First-principles data

Q: What does PBEsol give for HfVNiSi₂ (space group No. 119) (with the lattice vectors of HfTiNiSi₂)?
A: The net magnetization is 0.08 μB per atom.

Q: What does LDA give for pyrophanite (MnTiO₃)?
A: The net magnetization is 0.00 μB per atom.